DFT results

Crystal	Space group	Case	Method	Result	experimental value
YbMg	Pm-3m, No. 221	-	DFT (r2SCAN)	density 5.71 g/cm³; cohesive energy 1.97 eV/atom; states at Fermi level 1.165 per eV per atom	-
orthorhombic perovskite calcium zirconate	-	-	r2SCAN+rVV10	density 4.65 g/cm³; energy above competing phases -20 meV/atom; cohesive energy 7.00 eV/atom	density = 4.621 g/cm³ (perovskite type, X-ray cell volume)
calcium scandate (CaSc2O4)	Pnma, No. 62	-	r2SCAN+rVV10	density 3.96 g/cm³; energy above competing phases -24 meV/atom; cohesive energy 6.91 eV/atom	density = 3.89 g/cm³
Pr3SiS2	Immm, No. 71	no spin	r2SCAN+rVV10	density 5.52 g/cm³; states at Fermi level 0.29 per eV per atom	-
ZnInAlO4	Cmcm, No. 63	-	DFT (r2SCAN)	density 5.59 g/cm³; energy above competing phases 92 meV/atom; cohesive energy 4.94 eV/atom	-
ScVO4	P2	no spin	DFT (r2SCAN)	density 4.15 g/cm³; cohesive energy 6.38 eV/atom	ScVO4 (I41/amd): density = 3600 kg/m³
Ba12CoRu3O28	P1, No. 1	-	DFT (r2SCAN)	density 5.90 g/cm³; energy above competing phases 167 meV/atom; cohesive energy 4.86 eV/atom; states at Fermi level 0.30 per eV per atom	-
La2Ga3Sn3	Pmmm	-	DFT (r2SCAN)	density 7.03 g/cm³; energy above competing phases 88 meV/atom; cohesive energy 3.81 eV/atom; states at Fermi level 0.46 per eV per atom	-
Tb2Ir2Cu	Immm	-	DFT (r2SCAN)	density 13.06 g/cm³; energy above competing phases -3 meV/atom; states at Fermi level 0.56 per eV per atom	-
Cu3AsSeS3	Cm, No. 8	-	DFT (r2SCAN)	density 4.83 g/cm³; energy above competing phases 33 meV/atom; states at Fermi level 0.09 per eV per atom	-
Hf2TiN2	P63mc, No. 186	-	DFT (r2SCAN)	density 11.11 g/cm³; energy above competing phases 116 meV/atom; cohesive energy 6.92 eV/atom; states at Fermi level 0.33 per eV per atom	-
Zr3AsO	Cmcm	-	DFT (r2SCAN)	density 7.27 g/cm³; energy above competing phases 62 meV/atom; cohesive energy 6.27 eV/atom; states at Fermi level 0.60 per eV per atom	-
zirconium ruthenium phosphide (ZrRuP)	Pnma, No. 62	-	r2SCAN+rVV10	density 8.15 g/cm³; energy above competing phases -148 meV/atom; cohesive energy 6.64 eV/atom; states at Fermi level 0.60 per eV per atom	-
Sc7NbMo12O48	P1, No. 1	-	DFT (r2SCAN)	density 3.12 g/cm³; energy above competing phases 25 meV/atom; cohesive energy 6.12 eV/atom	-
Rb3Nb(O2)4	I-42m	-	DFT (r2SCAN)	density 3.95 g/cm³; energy above competing phases 80 meV/atom; cohesive energy 4.14 eV/atom	-
Cd3BeS4	I-42m, No. 121	-	DFT (r2SCAN)	density 4.47 g/cm³; energy above competing phases 32 meV/atom; cohesive energy 3.23 eV/atom	-
Mg4Cu	C2/m, No. 12	-	DFT (r2SCAN)	density 2.65 g/cm³; energy above competing phases 54 meV/atom; cohesive energy 2.15 eV/atom; states at Fermi level 0.34 per eV per atom	-
Cu2HgSnTeSe3	Cm, No. 8	-	DFT (r2SCAN)	density 6.47 g/cm³; energy above competing phases 29 meV/atom; cohesive energy 2.96 eV/atom	-
Y6WO12	R-3, No. 148	-	DFT (r2SCAN)	density 5.89 g/cm³; energy above competing phases -9 meV/atom; cohesive energy 7.14 eV/atom	Y6WO12 (Fm-3m): density = 6000 kg/m³
D03 Fe3Ga	-	-	DFT (r2SCAN)	density 8.10 g/cm³; energy above competing phases 65 meV/atom; cohesive energy 4.27 eV/atom; states at Fermi level 1.19 per eV per atom	-
σ-nickel pyrophosphate	-	-	r2SCAN+U	density 4.23 g/cm³; energy above competing phases -12 meV/atom	Ni2P2O7 (β, C2/m): density = 4.1698 g/cm³ (single crystal, 853 K, X-ray density, high-temperature Weissenberg X-ray)
MoPd3	R-3m, No. 166	-	DFT (r2SCAN)	density 11.51 g/cm³; energy above competing phases 54 meV/atom; cohesive energy 4.51 eV/atom; states at Fermi level 1.17 per eV per atom	-
Ba2SrUO6	R-3, No. 148	-	DFT (r2SCAN)	density 6.63 g/cm³; energy above competing phases 7 meV/atom; cohesive energy 6.18 eV/atom	-
Ag4CdGe2S7	Cc, No. 9	no spin	r2SCAN+rVV10	density 4.88 g/cm³; cohesive energy 3.47 eV/atom	-